Computed values

## Mo₂SSeTe₂ (No. 187), P-6m2 order with 14% unlike pairs
LDA results
energy relative to the P3m1 order: 1.060 meV/atom

## Pt₃Se₄Te₂ (No. 164), P-3m1 order with 67% unlike pairs
r2SCAN+rVV10 results
remark: doubtful: it includes the strain energy of another functional's geometry
energy relative to the P3m1 order: 3.305 meV/atom

## Al₃Ga₅N₈ (No. 8), Cm order with 58% unlike pairs
LDA results
remark: doubtful: it includes the strain energy of another functional's geometry
energy relative to the P3m1 order: -3.441 meV/atom

## MoSSe (No. 164)
PW91 results
remark: doubtful: it includes the strain energy of another functional's geometry
energy relative to the P3m1 order: -1.028 meV/atom

## AgNaCl₂ (No. 166)
PW91 results
remark: doubtful: it includes the strain energy of another functional's geometry
energy relative to the P3m1 order: 1.743 meV/atom

## ZnCdO₂ (No. 26), Pm order with 67% unlike pairs
r²SCAN results
remark: doubtful: it includes the strain energy of another functional's geometry
energy relative to the P3m1 order: -43.97 meV/atom

## WSSe (No. 187), P-6m2 order with 5% unlike pairs
MACE-MPA-0+D3(BJ) (machine-learned potential) results
energy relative to the P3m1 order: -1.230 meV/atom

## GaAlAs₂ (No. 1)
PET-MAD-S 1.6 (machine-learned potential) results
energy relative to the P3m1 order: 1.080 meV/atom